crystal	functional	average distance from Nd to its 8 nearest neighbors [Å]
M′-TaNdO₄	PBEsol	2.435